First-principles data

crystal	system	functional	remark	result
gaseous Mo(EtCp)(CO)2(NO)⁻	doublet, anion of: dicarbonyl(ethylcyclopentadienyl)(nitrosyl)molybdenum	ωB97X-D3(BJ)	-	zero-point vibrational energy (ZPVE) 4.476 eV
MoOBr4(ads) on Mo3Si(110) with Si termination	-	detailed balance with unit sticking on r2SCAN+rVV10//rev-vdW-DF2	the same calculation in rev-vdW-DF2 missed its lab check on binding energies	log10 of the desorption rate constant in s⁻¹ at 200 °C -23.8; log10 of the desorption rate constant in s⁻¹ at 300 °C -16.5; log10 of the desorption rate constant in s⁻¹ at 400 °C -11.5